Computed values

According to HISS, an O vacancy with added F near the interface of amorphous Al2O3 on amorphous SiO2 (1.7 Å into the amorphous SiO2 from interface 1) (remark: one site in one model; includes a wider rearrangement of the stack; not checked against measurements) has an energy gain on capture of a free F atom (positive if bound), Fermi level at the a-Al<sub>2</sub>O<sub>3</sub> conduction band minimum of 5.60 eV.

At the HISS level, N on O's site with added F near the interface of amorphous SiO2 on amorphous InGaZnO4 (model 2) (1.5 Å into the amorphous InGaZnO4 from interface 1) (remark: one site in one model; the defect moves or rebonds away from this site; an unsure charge correction; its depth differs with its charge; not checked against measurements) shows an energy required to remove the F atom to a free neutral atom at fixed defect charge +3 of 4.31 eV.

According to r²SCAN, Ga-site Sn with added F close to the a-HfO<sub>2</sub>/a-InGaZnO<sub>4</sub> interface (2.9 Å from interface 1 on the amorphous InGaZnO<sub>4</sub> side) (remark: one site in one model; its depth differs with its charge; not checked against measurements) has a binding energy of F relative to a free F atom (positive if bound), Fermi level at the VBM of amorphous InGaZnO<sub>4</sub> of 2.42 eV, a fluorine binding energy (positive when bound, relative to the free atom) for a midgap Fermi level in amorphous InGaZnO<sub>4</sub> of 3.18 eV and an energy gain on capture of a free F atom (positive if bound), Fermi level at the a-InGaZnO<sub>4</sub> conduction band minimum of 3.93 eV.

At the r²SCAN+rVV10 level, a V_O–F complex near the a-Al<sub>2</sub>O<sub>3</sub>/1L-MoS<sub>2</sub> interface (1.5 Å from interface 1 on the amorphous Al<sub>2</sub>O<sub>3</sub> side) (remark: one site in one model; not checked against measurements) shows an energy required to remove the F atom to a free neutral atom at fixed defect charge +1 of 7.67 eV.

According to r²SCAN, a •N≡Ga3 dangling bond with an added F, near the interface of Si<sub>3</sub>N<sub>4</sub> on polar-face Al<sub>0.25</sub>Ga<sub>0.75</sub>N (1.0 Å from the Si<sub>3</sub>N<sub>4</sub>/N-face Al<sub>0.25</sub>Ga<sub>0.75</sub>N(000-1) interface (interface 2), on the Al<sub>0.25</sub>Ga<sub>0.75</sub>N side) (remark: one site in one model; the site was built around H, so may be tight; a lower structure may be missing; the passivant doesn't stay bonded at the defect; the defect moves or rebonds away from this site; its depth differs with its charge; not checked against measurements) has an energy required to remove the F atom to a free neutral atom at fixed defect charge -1 of 2.76 eV, a BE w.r.t. free F atom (positive = bound, midgap E<sub>F</sub> in Al<sub>0.25</sub>Ga<sub>0.75</sub>N) of 2.76 eV and an energy gain on capture of a neutral F atom from vacuum (Fermi level at the Al<sub>0.25</sub>Ga<sub>0.75</sub>N conduction-band minimum, positive if exothermic) of 4.08 eV.

At the HISS level, a regular Sn-Al bond with added F near the interface of amorphous Al2O3 on SnO(001) (0.7 Å into the SnO from interface 1) (remark: one site in one model; the passivant doesn't stay bonded at the defect; not checked against measurements) shows a binding energy of F in the p-type limit (E<sub>F</sub> at the SnO VBM, free-atom reference, positive if bound) of 4.08 eV, a BE w.r.t. free F atom (positive = bound, midgap E<sub>F</sub> in SnO) of 4.28 eV and an energy gain on capture of a neutral F atom from vacuum (Fermi level at the SnO conduction-band minimum, positive if exothermic) of 4.48 eV.

According to r²SCAN, near-interfacial V_N (F added) in Si<sub>3</sub>N<sub>4</sub>/Si(001) (2.1 Å from interface 1 on the amorphous Si<sub>3</sub>N<sub>4</sub> side) (remark: one site in one model; a lower state of another sort isn't counted; includes a wider rearrangement of the stack; the defect moves or rebonds away from this site; not checked against measurements) has a binding energy referenced to a single F atom in vacuum (p-type limit with E<sub>F</sub> at the Si VBM, positive for exothermic binding) of 7.50 eV.